Simulation summary

Q: What does r²SCAN+rVV10 give for BaIn2Te4 (I422, No. 97)?
A: The mass per unit volume is 5.57 g/cm³, the energy relative to competing phases is 12 meV/atom and the atomisation energy per atom is 3.45 eV per atom.

Q: What does r²SCAN+rVV10 give for PbBi2S4 (R-3m, No. 166)?
A: The mass per unit volume is 6.84 g/cm³, the energy relative to competing phases is 27 meV/atom and the atomisation energy per atom is 3.42 eV per atom.
As measured, PbBi2S4 (galenabismuthite, Pnma) has a density of 7.04 g/cm³ (298 K).